Simulation summary

Calculations on TaNb2P3 (Cm) ([010] axis strained uniaxially by -3%) with MACE-MPA-0+D3(BJ) (machine-learned potential) yield a strain-induced change in total energy of 14.63 meV/atom and a uniaxial normal stress (compression negative) of -10.35 GPa.